Simulation summary

Calculations on the band of the C-H stretch of CH2 bonded to C and N (the higher in wavenumber of 2 such; 2 modes per cell) at the reacting site after the step N-H* + Hf(NEtMe)4 → N-Hf(NEtMe)3* + HNEtMe on β-Si3N4(0001) with surface densities of 6.0 nm⁻² for NH2 and 6.0 nm⁻² for NH (1.5 nm² cell) with rev-vdW-DF2 (remark: not checked against measurements; the product may have lower forms) yield an I_IR per cell (E ⊥ surface) of 5.4 km/mol. With DFT (PBEsol), we obtain for the band of the antisymmetric stretch of H bonded to Ge and Si (one mode per cell) at the reacting site after the step Ge2H6(g) → Ge2H5* + H* (at neighbouring atoms of two dimers in one row (bare Si and bare Si)) on clean Si(001)-2×1 (2.4 nm² cell) (remark: not checked against measurements; the product may have lower forms; rough, from few k-points) an IR intensity per cell summed over both in-plane directions of 4.9 km/mol. Calculations on the band of the C-C stretch of CH3 bonded to C (mixed with the rock of CH3 bonded to C; 2 modes per cell) at the reacting site after the step O-H* + Mo(NtBu)2(NMe2)2 → O-Mo(NtBu)2(NMe2)* + HNMe2 on α-cristobalite SiO2(101) with 4.9 single silanols per nm² (1.6 nm² cell) with rev-vdW-DF2 (remark: not checked against measurements; the product may have lower forms) yield an I_IR per cell (E ⊥ surface) of 0.7 km/mol. With r²SCAN+rVV10, we obtain for the band of the antisymmetric Hf-Cl stretch of Cl bonded to Hf (2 modes per cell) at the reacting site after the step Ge-H* + HfCl4 → Ge-HfCl3* + HCl on Ge(100)-(2×1) with the dangling bond of each dimer atom saturated by H (1.3 nm² cell) (remark: not checked against measurements; this method's intensities are noisy on Si and Ge, and weak ones by twofold or more; the product may have lower forms) an I_IR per cell (E ⊥ surface) of 1.1 km/mol. Calculations on the band of the bend of OH bonded to two Al and Hf (mixed with the skeletal bend at CH bonded to two C; the 3rd highest in wavenumber of 3 such; 3 modes per cell) at the reacting site after the step O-H* + Hf(MeCp)2Me(OMe) → O-Hf(MeCp)2(OMe)* + CH4 on hydroxylated α-Al2O3(0001) with a bridging OH density of 15.3 nm⁻² (1.4 nm² cell) with r²SCAN+rVV10 (remark: not checked against measurements; the product may have lower forms) yield an I_IR per cell (E ⊥ surface) of 30 km/mol.